[r2SCAN] Sr4CuCoN4 (strontium copper cobalt nitride) (#12), -0.5% biaxial strain in the (001) plane: maximum distance from Co to its first-shell neighbors = 1.668 Å, perpendicular strain ε⊥ along the (001) normal = 0.412 %